## Ho2NiSn6 (Cmmm, No. 65)
r2SCAN results
remark: 4f moments left out
magnetic moment: 0.00 μB per atom